r2SCAN on r2SCAN+rVV10 geometries gives one H2 molecule in Ga2O3 glass (at the minimum-energy site of one simulation cell, centre 2.35 Å from the closest atom of the guest-free glass, closest contact H···Ga = 2.37 Å) (remark: not checked against measurements; a learned potential made the glass; bonds of the glass change; for the intact gas, which may also react with the glass) a solution energy (from the free gas, negative if bound) of 0.37 eV.
RPBE on r2SCAN geometries gives Al migration by the vacancy mechanism in NiSi [Pnma] (on Si's site, paired with a vacancy of Si, axes b < a < c, rich limits set by the pure elements or spontaneous vacancies, ignoring other compounds) (remark: the same calculation in r2SCAN missed its lab check; an upper bound; diffusion in real samples may be far faster) an activation energy of diffusion with equilibrium vacancies (Ni-rich) of 1.95 eV and an activation energy of diffusion with equilibrium vacancies (Si-rich) of 2.88 eV.
ωB97M-V//ωB97X-D3(BJ) predicts that the gas-phase ion-pair formation e⁻ + RuBr(CO)4 → Ru(CO)4⁺ + Br⁻ + e⁻ (remark: not checked against measurements; far from the other functionals) has a thermochemical threshold energy at 0 K of 6.33 eV.
r2SCAN+rVV10 gives the etch step (*Ge)(*Si)Si(OH)2 + H2O(g) → (*Ge)Si(OH)3 + *SiH (H2O breaking the Si-Si back bond; once the site has reacted with 1 H2O) on (2×1) Si0.5Ge0.5(100) with one hydrogen atom chemisorbed on each atom of the surface dimers (at the Si that starts bonded to O at 1.64, O at 1.65, Si at 2.36 and Ge at 2.41 Å, whose 2.36 Å bond breaks, 1.22 nm² cell) (remark: one random arrangement of the alloy; so low a frequency is only rough) a lower bound on the transition state's imaginary frequency of 104 cm-1.
DFT (PBEsol) gives Mg/Zr co-substituted wurtzite GaN with cation-site fractions of 16.7% Mg and 16.7% Zr ((0001) film, εxx = εyy = -2%, single SQS cell (Ga32Mg8Zr8N48), single ferroelectric domain) (remark: not checked against measurements) an elastic constant C11 of 283 GPa, an elastic constant C12 of 142 GPa, an elastic constant C13 of 113 GPa, an elastic constant C33 of 274 GPa and an elastic constant C44 of 63 GPa.
DD-PBE0 on HSE06 geometries predicts that Li at an interstitial site in α-quartz silicon(IV) oxide (charge 0, spin 1/2, about C1 symmetry, nucleus: O with 2 Si at 1.60 to 1.61 Å, 3.46 Å from the atom with the most spin) (remark: this charge is never the stable one; its structure isn't quite that of the measured centre) has an isotropic ¹⁷O hyperfine coupling a of -17.6 MHz, an axial ¹⁷O hyperfine coupling b (A∥ = a + 2b) of -1.44 MHz, a quadrupole coupling eQVzz/h of ¹⁷O of -5.61 MHz and a net spin on the atom (in its Voronoi cell) of 0.036 electrons.
hybrid DFT (HSE06) gives a vacancy of O next to interstitial H in wurtzite ZnO [P63mc] (net spin 1 μB at charge +2 and 0 μB at charge +1, in a metastable form at charge +1) (remark: one charge is never the lowest (negative U); the pair isn't bound at some charges) a transition level above valence band (+2/+1) of 0.85 eV and a transition level below conduction band (+2/+1) of 1.70 eV.
B2GP-PLYP-D3(BJ)//ωB97X-D3(BJ) gives the gas-phase dissociative electron attachment e⁻ + LaCl3(NHMe2) → LaCl2(NHMe2)⁻ + Cl (remark: not checked against measurements) a thermochemical threshold energy at 0 K of 4.98 eV.
RPBE//rev-vdW-DF2 predicts that BN adsorbed on Al-terminated RuAl(100) (remark: the same calculation in rev-vdW-DF2 missed its lab check) has a formation energy (against BH3(g), NH3(g) and H2(g)) of 0.02 eV.
r2SCAN+rVV10 gives antipolar orthorhombic (Pbca) Hf0.5Zr0.5O2 with Sc on 12.5% of the cation sites and compensating vacancies on 3.12% of the O sites (stress-free, one quasi-random Hf14Zr14Sc4O62 cell) an effective coordination number of O of 3.4 and a mean bond length of O of 2.133 Å.
r2SCAN+rVV10 gives the P21/c monoclinic phase of Hf0.5Zr0.5O2 with Sc dopants at 6.25% of cation sites and charge-neutralizing O vacancies at 1.56% of sites (coherent with the (001) plane of the polar phase at +2% biaxial strain, in its own most stable orientation, one SQS supercell (Hf15Zr15Sc2O63)) an effective coordination number of Sc of 6.2, a mean bond length of Sc of 2.128 Å, an effective coordination number of Hf of 6.6, a mean bond length of Hf of 2.123 Å, an effective coordination number of Zr of 6.6 and a mean bond length of Zr of 2.136 Å.
DFT (r2SCAN) predicts that an O atom (bonded to 3 In; 3.32 Å from the defect) at an O vacancy (charge 0; the missing O was bonded to 2 In and 1 Ga; nearest metals Ga at 1.9 Å, In at 1.9 Å, In at 2.4 Å, Zn at 3.3 Å and Zn at 3.4 Å) in amorphous InGaZnO4 of low density (4.75 g/cm³) (remark: not checked against measurements; a learned potential made the glass; the structure isn't a minimum in HSE06; with the core hole its sign may differ) has an initial-state O 1s binding-energy shift (relative to its element's mean in the defect-free film) of 0.47 eV and an initial-state O 1s binding-energy shift (relative to the same atom without the defect) of -0.07 eV.